Simulation summary

[DFT (r2SCAN)] TmPdGa2 in Cmcm: ε″ (interband, 0.5 eV) = 37, ε″ (interband, 0.75 eV) = 26, ε″ (interband, 1 eV) = 27, ε″ (interband, 1.25 eV) = 32, ε″ (interband, 1.5 eV) = 24, ε″ (interband, 2 eV) = 18
[DFT (r2SCAN)] Ga6Zn5 in C2/m: ε″ (interband, 3 eV) = 14, ε″ (interband, 5 eV) = 2.5
[DFT (r2SCAN)] HgPdIr2O6 in Cmmm: ε″ (interband, 0.5 eV) = 25, ε″ (interband, 0.75 eV) = 13, ε″ (interband, 1 eV) = 6.0, ε″ (interband, 1.25 eV) = 6.3, ε″ (interband, 1.5 eV) = 4.4, ε″ (interband, 2 eV) = 7.3
[DFT (r2SCAN)] BaCaZn2Ge2 in P-3m1: ε″ (interband, 0.5 eV) = 10, ε″ (interband, 0.75 eV) = 9.0, ε″ (interband, 1 eV) = 7.9, ε″ (interband, 1.25 eV) = 11, ε″ (interband, 1.5 eV) = 21, ε″ (interband, 2 eV) = 23
[DFT (r2SCAN)] La2PdPt3Al4 in P-4m2: ε″ (interband, 3 eV) = 6.0, ε″ (interband, 5 eV) = 7.5
[DFT (r2SCAN)] Y2Ir3ZnSi4 in P-4m2: ε″ (interband, 3 eV) = 8.3, ε″ (interband, 5 eV) = 8.3
[DFT (r2SCAN)] HfZr4C5 in I4/mmm: ε″ (interband, 0.5 eV) = 30, ε″ (interband, 0.75 eV) = 32, ε″ (interband, 1 eV) = 25, ε″ (interband, 1.25 eV) = 20, ε″ (interband, 1.5 eV) = 18, ε″ (interband, 2 eV) = 15
[DFT (r2SCAN)] D024 HfPd3 in P63/mmc: ε″ (interband, 3 eV) = 25, ε″ (interband, 5 eV) = 9.7
[DFT (r2SCAN)] ordered W0.0625Mo0.9375 in Cmmm: ε″ (interband, 0.5 eV) = 14, ε″ (interband, 0.75 eV) = 18, ε″ (interband, 1 eV) = 20, ε″ (interband, 1.25 eV) = 18, ε″ (interband, 1.5 eV) = 21, ε″ (interband, 2 eV) = 31
[DFT (r2SCAN)] Hf3GaC in Cmcm: ε″ (interband, 0.5 eV) = 37, ε″ (interband, 0.75 eV) = 16, ε″ (interband, 1 eV) = 13, ε″ (interband, 1.25 eV) = 13, ε″ (interband, 1.5 eV) = 14, ε″ (interband, 2 eV) = 16
[DFT (r2SCAN)] A15 Fe: ε″ (interband, 3 eV) = 15, ε″ (interband, 5 eV) = 5.5
[DFT (r2SCAN)] MoNi2Si3 in Pmc21: ε″ (interband, 0.5 eV) = 17, ε″ (interband, 0.75 eV) = 14, ε″ (interband, 1 eV) = 15, ε″ (interband, 1.25 eV) = 21, ε″ (interband, 1.5 eV) = 22, ε″ (interband, 2 eV) = 17
[DFT (r2SCAN)] Au15In2Sr2 in R-3m: ε″ (interband, 0.5 eV) = 119, ε″ (interband, 0.75 eV) = 60, ε″ (interband, 1 eV) = 38, ε″ (interband, 1.25 eV) = 24, ε″ (interband, 1.5 eV) = 17, ε″ (interband, 2 eV) = 10
[DFT (r2SCAN)] Ca2MgPd2 in P4/mbm: ε″ (interband, 3 eV) = 6.3, ε″ (interband, 5 eV) = 3.3
[DFT (r2SCAN)] Ba2Ge4Pd5 in Cmce: ε″ (interband, 0.5 eV) = 51, ε″ (interband, 0.75 eV) = 31, ε″ (interband, 1 eV) = 22, ε″ (interband, 1.25 eV) = 20, ε″ (interband, 1.5 eV) = 20, ε″ (interband, 2 eV) = 13
[DFT (r2SCAN)] Ca3Ni2Ga4 in C2/m: ε″ (interband, 3 eV) = 7.9, ε″ (interband, 5 eV) = 5.0